DFT results

Compound; Case; Theory; Remark; E_em for electron capture at q = +1 (vertical, if radiative) [eV]; Franck-Condon photoionization energy for electron release from charge 0 [eV]; Vertical emission energy for radiative capture of a hole by the defect in charge state 0 [eV]; Vertical photoionization energy for hole emission from charge state +1 [eV]
zinc-blende silicon carbide; point defect Rh_Si, total magnetic moment 0 μB for q = +1 and 1 μB for q = 0; HISS; such values missed their lab check; 0.51; 1.20; 1.56; 2.24